ordered Cs3Au2Br0.5Cl0.5 (space group I4/mmm, no. 139)
functional: PBEsol
enthalpy of formation: -0.76 eV per atom

WTa (space group Fd-3m, no. 227)
functional: PET-MAD-S 1.6 (machine-learned potential)
enthalpy of formation: -0.07 eV per atom

BaPdCuAl (space group R3m, no. 160)
functional: PET-OMat-S (machine-learned potential)
enthalpy of formation: -0.41 eV per atom

KPSSe2 (space group Immm, no. 71)
functional: HSE06
enthalpy of formation: -0.63 eV per atom

GaAlO3 (space group Cm, no. 8)
functional: PBEsol
remark: doubtful: it relaxed to a cell whose proportions differ from the given one's by over 8%
enthalpy of formation: -2.48 eV per atom

Ca2PbBr6 (space group C2/m, no. 12)
functional: HSE06+D3(BJ)
enthalpy of formation: -2.02 eV per atom

B4CO4 (space group I-4, no. 82)
functional: SCAN
enthalpy of formation: -1.92 eV per atom

ordered HgS0.25Se0.5Te0.25 (space group Pmm2, no. 25)
functional: PBEsol
enthalpy of formation: -0.18 eV per atom

A15 V3As (space group Pm-3n, no. 223)
functional: revTPSS
enthalpy of formation: -0.54 eV per atom

ordered Zn0.25Cd0.75O (space group Pmmm, no. 47)
functional: PBEsol
enthalpy of formation: -1.10 eV per atom

Ba2Rh2Zn (space group R-3m, no. 166)
functional: r2SCAN
enthalpy of formation: -0.34 eV per atom

VNbN2 (space group Pmm2, no. 25)
functional: TM
enthalpy of formation: -1.23 eV per atom

CaIrGe2 (space group R-3m, no. 166)
functional: HSE06
enthalpy of formation: -0.55 eV per atom

Ti2WB6 (space group R-3m, no. 166)
functional: rMS-RPBEl
enthalpy of formation: -0.79 eV per atom

MgAlGaO4 (space group Cmc21, no. 36)
functional: r2SCAN+rVV10
enthalpy of formation: -2.78 eV per atom

NbRh2Hg (space group I4/mmm, no. 139)
functional: LDA
enthalpy of formation: -0.43 eV per atom

Mo2SiGe (space group Amm2)
functional: r2SCAN
enthalpy of formation: -0.11 eV per atom

LaYAgCu (space group P4mm, no. 99)
functional: PBEsol
enthalpy of formation: -0.21 eV per atom

KAgAlGaS4 (space group I-4, no. 82)
functional: LDA
enthalpy of formation: -0.86 eV per atom

La3Au3SbAs2H3 (space group R3, no. 146)
functional: r2SCAN
enthalpy of formation: -0.89 eV per atom

ordered SrZn0.5Cd1.5AlSi (space group C2, no. 5)
functional: r2SCAN
enthalpy of formation: -0.30 eV per atom

In2Al4AsSb5 (space group P3m1)
functional: r2SCAN+SOC
enthalpy of formation: -0.27 eV per atom

Mg5Se3Te2 (space group R3m)
functional: LDA
remark: doubtful: it includes the strain energy of another functional's geometry
enthalpy of formation: -1.05 eV per atom

WTa2Mo3 (space group Cmm2)
functional: SOGGA
enthalpy of formation: -0.04 eV per atom